DFT results

| crystal | case | method | remark | result |
|---|---|---|---|---|
| cyclo[C(CHCH2)CH(O)CHCHCHCH]_ad + O_ad → cyclo[C(CHCH)CH(O)CHCHCHCH]_ad + OH_ad on the (10-15) surface of Ru | - | optB88-vdW//rev-vdW-DF2 | not checked against measurements | energy change of the surface reaction, each species adsorbed on its own 0.54 eV |
| dissociation step *CHCHCC → *C2H2 + *C2 on the (111) facet of Mo | - | optB88-vdW//rev-vdW-DF2 | not checked against measurements | energy change of the surface reaction, each species adsorbed on its own -0.54 eV |
| methylated amorphous SiO2 (a model of SiOCH), with 2.8 Si-CH3 and 1.4 OH per nm² | reaction O-H* + SiH2(NEt2)2 → O-SiH2(NEt2)* + HNEt2 (SiH2(NEt2)2 = bis(diethylamino)silane) at a full inhibitor layer of (dimethylamino)trimethylsilane (bound by SiMe3(NMe2) + H* → SiC3H9* + C2H7N; 0.7 per nm²), 1.45 nm² cell | r2SCAN+rVV10 | not checked against measurements; one patch of a glass that a learned potential made; the by-product is still bonded; the slab may have a lower form | energy of the byproduct-bound intermediate relative to the separated reactants -0.71 eV |